a-HfO₂ surface covered with fluorine at 6.7 atoms/nm², inhibitor layer of butanethiol (bound by BuSH + F* → C4H9S* + HF), slab cell with a surface area of 1.19 nm² / ωB97M-V//r2SCAN+rVV10 (remark: r2SCAN+rVV10 missed its lab check on layers' densities and losses; one patch of a glass that a learned potential made; sensitive to the site; the full layer is unfavourable at 200 °C and 100 Pa; the slab has a lower form; this layer may not form) / differential adsorption reaction energy per molecule, 3.3 → 4.2 molecules/nm² (negative = exothermic): 0.61 eV / differential adsorption reaction energy per molecule, 4.2 → 5 molecules/nm² (negative = exothermic): 1.23 eV
bare Ge(100), with buckled dimers (p(2×2)), reaction B2H6 → B2H5* + H*, 1.28 nm² cell, gas at 10 Pa / transition-state theory on r2SCAN+rVV10 (remark: this method missed its lab check on sticking probabilities; a lower path may exist; other bonds change too) / activation energy of the reaction from the adsorbed state, from the local Arrhenius slope at 250 °C: 0.49 eV / log10 A (s⁻¹), reaction from the adsorbed state, 250 °C: 12.3 / log10 of the surface reaction rate constant relative to the adsorbed state, k in s⁻¹, T = 250 °C: 7.5 / log10(k_rev/s⁻¹) at 250 °C: -0.8 / log10 of the site-normalized forward reaction rate in s⁻¹ at 250 °C, treating the reaction as irreversible: 0.2
InGaZnO4 (space group P2/m), Se on O's site, Ga and Zn ordered in rows, charge +3, spin 1/2, on the O site with 1 Ga and 3 In at a mean 2.15 Å, about C1 symmetry, nucleus: Zn with 4 O at 1.94 to 2.15 Å, 2.92 Å from the atom with the most spin / r2SCAN on HSE06 geometries (remark: this charge is never the stable one) / ⁶⁷Zn quadrupolar coupling constant CQ: 33.3 MHz / local spin population from Voronoi analysis: 0.001 electrons
loss of one Cl atom from adsorbed SiH₂Cl₂ to the surface, forming SiH₂Cl* and Cl*, on Si-terminated Mo₃Si(110) / harmonic transition-state theory on rev-vdW-DF2 (remark: this method missed its lab check on barriers) / 200 °C forward rate constant, log10(k/s⁻¹): 9.3 / 300 °C forward rate constant, log10(k/s⁻¹): 9.9 / 400 °C forward rate constant, log10(k/s⁻¹): 10.3 / log10 kb (s⁻¹ per site, unit coverages) at 300 °C: 10.4 / log10 of the reactive sticking coefficient at 300 °C: 0.0